Simulation summary

Crystal  Space group  Method  Result
Zn2AgFe  R-3m, No. 166  r²SCAN  resistivity × MFP, worst axis 32.9 ×10⁻¹⁶ Ω m²
RhZr  Cmcm, No. 63  r²SCAN  resistivity × MFP, worst axis 18.5 ×10⁻¹⁶ Ω m²
Zr6NiC4  Cmcm  r²SCAN  resistivity × MFP, worst axis 59.8 ×10⁻¹⁶ Ω m²
Cu2ScP2  P-3m1, No. 164  r²SCAN  resistivity × MFP, worst axis 12.5 ×10⁻¹⁶ Ω m²
Mn3Ge  Pmmn  r²SCAN  resistivity × MFP, worst axis 23.6 ×10⁻¹⁶ Ω m²; transport spin polarization -26 %
MgPd6Te2  P-62m  r²SCAN  resistivity × MFP, worst axis 21.7 ×10⁻¹⁶ Ω m²
Au2Sr5  C2/c, No. 15  r²SCAN  resistivity × MFP, worst axis 39.0 ×10⁻¹⁶ Ω m²
Ni2TaSb2  Pnma, No. 62  r²SCAN+rVV10  resistivity × MFP, worst axis 191 ×10⁻¹⁶ Ω m²
AgCoBaP  P4/nmm, No. 129  r²SCAN  resistivity × MFP, worst axis 124 ×10⁻¹⁶ Ω m²
AuSrBaGeSi2  Fmmm, No. 69  r²SCAN  resistivity × MFP, worst axis 157 ×10⁻¹⁶ Ω m²
Au5Mg6  Immm, No. 71  r²SCAN  resistivity × MFP, worst axis 15.1 ×10⁻¹⁶ Ω m²
SnNi4Ca2Ge3  P-4m2, No. 115  r²SCAN  resistivity × MFP, worst axis 29.3 ×10⁻¹⁶ Ω m²
ZnZr4Sc5  P4/mmm, No. 123  r²SCAN  resistivity × MFP, worst axis 57.6 ×10⁻¹⁶ Ω m²; transport spin polarization 4 %
ZnMnCr2N  Amm2, No. 38  r²SCAN  resistivity × MFP, worst axis 58.9 ×10⁻¹⁶ Ω m²
Ni2CoY  R-3m, No. 166  r²SCAN  resistivity × MFP, worst axis 18.3 ×10⁻¹⁶ Ω m²; transport spin polarization 39 %
Ba2AgIn  P21/m  r²SCAN  resistivity × MFP, worst axis 341 ×10⁻¹⁶ Ω m²
Sc4TiTa3N8  R-3m  r²SCAN  resistivity × MFP, worst axis 13.7 ×10⁻¹⁶ Ω m²
Zr2Hf3Ge3  P6_3/mcm, No. 193  r²SCAN  resistivity × MFP, worst axis 30.1 ×10⁻¹⁶ Ω m²
TbRh4B4  P42/nmc  r²SCAN  resistivity × MFP, worst axis 17.7 ×10⁻¹⁶ Ω m²
Pt5GaP  P4/mmm  r²SCAN  resistivity × MFP, worst axis 42.6 ×10⁻¹⁶ Ω m²
BiAu2Sr2  Immm, No. 71  r²SCAN+rVV10  resistivity × MFP, worst axis 32.1 ×10⁻¹⁶ Ω m²
Sc2FePd  P4/mmm  r²SCAN  resistivity × MFP, worst axis 14.1 ×10⁻¹⁶ Ω m²; transport spin polarization 43 %
Ni7Y2P4  Pmn2_1, No. 31  r²SCAN  resistivity × MFP, worst axis 30.9 ×10⁻¹⁶ Ω m²
Ir6CrNb  P-6m2, No. 187  r²SCAN  resistivity × MFP, worst axis 14.3 ×10⁻¹⁶ Ω m²